Simulation summary

formula & symmetry & case & theory & remark & energy of substitution [eV] \\
\hline
BaPbZr2O6 & Cm & S substituting for O (site 4 of 4), 1 in 18 & DFT (LDA) & doubtful: it includes the strain energy of another functional's geometry & 4.25 \\